{"formula": "CeO2", "sg": "Fm-3m", "case": "CaF2-type, under uniaxial tensile stress along [110]", "xc": "r2SCAN meta-GGA", "remark": "past the first instability in r2SCAN", "d(Ce–O) of the most stretched bond at tensile strain ε = 15% [Å]": 2.584, "d(Ce–O) of the most stretched bond at tensile strain ε = 17.5% [Å]": 2.626, "d(Ce–O) of the most stretched bond at tensile strain ε = 20% [Å]": 2.669, "d(Ce–O) of the most stretched bond at tensile strain ε = 22.5% [Å]": 2.712, "d(Ce–O) of the most stretched bond at tensile strain ε = 25% [Å]": 2.756, "d(Ce–O) of the most stretched bond at tensile strain ε = 27.5% [Å]": 2.801}